Calculated properties

Crystal & Case & Theory & Remark & Relaxation volume for q = -1, E_F at the VBM [Å^3] & Relaxation volume ΔV_rel of the -1 charge state, Fermi energy at the conduction band edge [Å^3] & Formation energy shift per percent of tensile biaxial (001) strain, q = -1, at E_F = E_V [meV/%] & Lowest slope of formation energy vs. tensile strain among defect orientations, uniaxial stress along [100], charge -1, Fermi level at the valence band maximum [meV/%] & Strain coefficient of the formation energy (tension positive) for uniaxial loading along [100] with free lateral relaxation, most positive over orientations, charge -1, Fermi level at E_V [meV/%] \\
\hline
alpha-alumina & interstitial O complexed with a Hf-for-Al substitution, lowest-energy structure taken separately for each charge & r²SCAN & not checked against measurements & 18.4 & 10.4 & -567 & -251 & -166 \\